{"compound": "AuScBa2O4", "space_group": "No. 123", "method": "HSE06", "calculated minimum direct energy gap [eV]": 3.140}
{"compound": "Au4CuSi", "space_group": "P4/mmm", "method": "r²SCAN", "DOS within ~0.2 eV of EF [states/eV per atom]": 0.343, "direction-averaged ωp [eV]": 7.450, "intraband plasma frequency ωp (E ∥ ab) [eV]": 7.707, "free-carrier plasma energy in the c direction [eV]": 6.909, "⟨ρλ⟩ (orientational average) [10⁻¹⁶ Ω m²]": 9.415, "ρλ figure of merit for basal-plane transport [10⁻¹⁶ Ω m²]": 9.032}
{"compound": "GaInZnS3Te", "space_group": "No. 1", "method": "PBEsol", "E_f [eV atom⁻¹]": -0.59}
{"compound": "ordered YSc0.5In0.5N2", "space_group": "No. 65", "system": "under uniaxial strain of -2% in the [010] direction", "method": "rVV10", "elastic strain energy [meV per atom]": 3.956, "σ (uniaxial, tension positive) [GPa]": -4.560}
{"compound": "ScRuCo2C", "space_group": "P4/mmm", "system": "-1% biaxial strain in the (001) plane", "method": "HSE06", "calculated energy gap [eV]": 0.00}
{"compound": "NbLuS4", "space_group": "No. 13", "method": "PBEsol", "mh* (harmonic average over directions) [m_0]": 0.371, "Voigt–Reuss–Hill shear modulus [GPa]": 26.94, "aggregate Young's modulus Y (VRH) [GPa]": 72.71, "polycrystalline Poisson's ratio ν (Hill average)": 0.349, "vL (polycrystal) [km/s]": 4.649}
{"compound": "In6PAs4Sb", "space_group": "No. 156", "method": "WC", "calculated energy gap [eV]": 0.00}
{"compound": "ordered Mg0.4Zn0.6O", "space_group": "No. 160", "method": "MACE-MPA-0 (machine-learned potential)", "second-order elastic constant C44 [GPa]": 38.21, "polycrystalline Poisson's ratio ν (Hill average)": 0.339, "vL (polycrystal) [km/s]": 6.474, "aggregate shear-wave velocity VS [km/s]": 3.198, "Debye temperature derived from elastic moduli [K]": 462.7}